Calculated properties

RPBE run on BSb (F-43m), (110) surface, 9.2 Å film finished: VBM depth below vacuum = 4.6 eV
PW91 run on InAl2P2As (P3m1, No. 156), selenium dopant on a phosphorus site (next to 1 Al and 3 In), substituted fraction x = 1/8 (remark: doubtful) finished: net μ_spin per cell = 0.414 μB, maximum local spin moment = 0.011 μB
MS2 run on Pb4GeSeTe4 (R3m), (11-20) surface, 8.8 Å film finished: electron affinity (EA) = 4.0 eV
GGA-PBEsol run on Ba4As3 (I-43d, No. 220), neutral missing arsenic atom, periodic cell with 28 atoms finished: mean outward displacement of first-shell atoms from the defect site = 0.201 angstrom, largest displacement magnitude among host-lattice atoms = 0.240 angstrom